Calculations on Sc₃Mo₂Si₃ (space group P6₃/mcm) with DFT-r2SCAN yield a scandium 3d occupation number per atom of 2.0, an occupied Sc 3d band centre relative to EF of -1.56 eV, a molybdenum 4d occupation number per atom of 5.4, an occupied Mo 4d band centre relative to EF of -2.47 eV, a silicon 3p occupation number per atom of 3.0 and an occupied Si 3p band centre relative to EF of -3.03 eV.
With DFT-r2SCAN, we obtain for CaCo₂C₂ (space group I4/mmm) a real dielectric function ε1(633 nm) of 3.4 and an imaginary part of the dielectric function at 633 nm of 20.
Calculations on Ti3VIr6 (space group P21/m) with DFT-r2SCAN yield a partial DOS of Ti 3d states at EF per eV and Ti atom of 0.55, a partial DOS of V 3d states at EF per eV and V atom of 1.20 and a partial DOS of Ir 5d states at EF per eV and Ir atom of 0.34.
Calculations on Zn₃SeS₂ (space group Cc) with DFT-r2SCAN yield an energy spacing of the two uppermost valence bands of 0.00 eV.
Calculations on C10H10BrNS (space group P-1) with DFT-HSE06 yield a calculated smallest direct band-gap energy Eg,dir of 3.49 eV, a calculated Eg^SOC of 3.35 eV and a calculated smallest same-k valence-to-conduction gap with SOC of 3.35 eV.
With DFT-r2SCAN, we obtain for Sm₂MnGa₆ (space group Fm3̄m) a bulk modulus B0 of 80 GPa.
With DFT-r2SCAN, we obtain for ZrPd₁₄Ag (space group P4/mmm) an EFG tensor eigenvalue Vzz for Zr of -2.12 ×10²¹ V/m², an electric field gradient asymmetry η at the zirconium nucleus of 0.00, an absolute value of eQV_zz/h at the zirconium nucleus of 9.03 MHz, a highest-frequency Zr NQR line of 2.71 MHz, an EFG tensor eigenvalue Vzz for Ag of 1.14 ×10²¹ V/m² and an electric field gradient asymmetry η at the silver nucleus of 0.00.
Calculations on NbWMo₄ (space group C2/m) with DFT-r2SCAN yield an unscreened Drude plasma energy of 7.32 eV, a lowest principal unscreened plasma frequency of 7.06 eV, a lowest plasmon energy ħω_pl of 10.95 eV, a −Re(ε)/Im(ε) at a wavelength of 633 nm of 0.06, a solar-weighted absorptance of an optically thick sample of 34 % and a luminous transmittance of a 10 nm thick film of 16 %.
Calculations on LaMgAl₁₁O₁₉ (space group P6₃mc) with DFT-r2SCAN yield an oxygen 2p occupation number per atom of 5.2 and a band center ε_2p − E_VBM of occupied O states of -2.48 eV.
With DFT-r2SCAN, we obtain for ScZr₃P₄ (space group P2/c) an interband imaginary permittivity ε″ at 0.5 eV of 55, an interband imaginary permittivity ε″ at 0.75 eV of 17, an interband imaginary permittivity ε″ at 1 eV of 11, an interband imaginary permittivity ε″ at 1.25 eV of 8.1, an interband imaginary permittivity ε″ at 1.5 eV of 7.0 and an interband imaginary permittivity ε″ at 2 eV of 7.8.
Calculations on BaLaPt₁₀ (space group Pmmm) with DFT-r2SCAN yield a partial DOS of Ba 5d states at EF per eV and Ba atom of 0.12, a partial DOS of La 5d states at EF per eV and La atom of 0.16, a partial DOS of La 4f states at EF per eV and La atom of 0.050 and a partial DOS of Pt 5d states at EF per eV and Pt atom of 0.64.
Calculations on EuSi2 (space group P6/mmm) with DFT-r2SCAN yield a volume-normalized absorption cross section of a small nanosphere in water (400–700 nm) of 24 μm²/μm³ and a volume-normalized absorption cross section of a small nanosphere in water (700–1350 nm) of 3.4 μm²/μm³.
With DFT-r2SCAN, we obtain for Y₂MgHf (space group P4/mmm) a first-neighbor distance r(Y–Hf) of 3.32 Å and a first-neighbor distance r(Y–Mg) of 3.41 Å.
Calculations on Rb2UI2Cl4 (space group I4/mmm) with r2SCAN+U shifted to the HSE06 gap yield a long-wavelength refractive index of 1.74, a high-frequency dielectric constant ε∞ of 3.04, a refractive index at a wavelength of 589 nm of 1.78, a Δn (long-wavelength limit) of 0.043, an optical anisotropy Δn (589 nm) of 0.052 and a νd of 28.
With r2SCAN+U, we obtain for La3MoO7 (space group Pmn21) an oxygen 2p occupation number per atom of 4.8 and a band center ε_2p − E_VBM of occupied O states of -3.27 eV.
With DFT-r2SCAN, we obtain for YAgOSe (space group P4/nmm) a hole effective mass in the ab plane of 0.55 mₑ and a hole effective mass along [001] of 1.5 mₑ.